When AuPt₂ (P3̄m1) (constrained to the IrPt₂ lattice) is calculated with r2SCAN, the mean distance to the nearest neighbour is 2.740 Å and the mean distance from the Au site to its 12 nearest neighbours is 2.774 Å.